DFT results

DFT-PBEsol run on TiIrPdCu (space group F-43m), (110) surface, 8.5 Å film (remark: doubtful: the cells may differ in a second way, such as a distortion that only some of them made, so their differences needn't come from the stated change) finished: vacuum work function = 4.6 eV
DFT-PBEsol run on BaMg2Ge2 (space group I4/mmm, No. 139), (100)-oriented surface, slab thickness = 6.9 Å finished: vacuum work function = 3.6 eV
r²SCAN+D3(BJ) run on TaSn2PtSe8 (space group Pm), sheet, 1 layer finished: vacuum work function = 5.3 eV
DFT-PBEsol run on ZrRh3Ge2 (space group P63/mmc, No. 194), (10-10)-oriented surface, slab thickness = 3.7 Å finished: vacuum work function = 4.6 eV
DFT-HSE06 run on Na2TcI6 (space group R-3, No. 148), 2D slab, 1 monolayer (remark: doubtful: the cells may be in different spin or electronic states, so their differences needn't come from the stated change) finished: vacuum work function = 6.4 eV
v2-sregTM run on Mg2Y3Sc (space group P4/mmm), (101) surface, 13.9 Å film (remark: doubtful: the cells may differ in a second way, such as a distortion that only some of them made, so their differences needn't come from the stated change) finished: vacuum work function = 3.3 eV
HISS run on Ca4LaSe5 (space group I4/mmm, No. 139), (100)-oriented surface, slab thickness = 8.3 Å finished: vacuum work function = 2.3 eV
r²SCAN+rVV10 run on Ti2SiAsTe2, point defect v_Te (q = 0) in a sheet, supercell of 24 atoms (remark: doubtful) finished: vacuum work function = 4.7 eV